Calculated properties

HSE06 predicts that the (11-20) surface of YAlCO (P63mc) (8.6 Å film) has an ionization energy of 3.8 eV.
SCAN gives the BiLaO3 (10-11) surface (R-3) (10.2 Å thick layer) an ionization energy of 5.8 eV.